* NaYRuH6 in F-43m, -1.6% biaxial strain in the (111) plane: DFT-r2SCAN low-frequency dielectric constant 11.4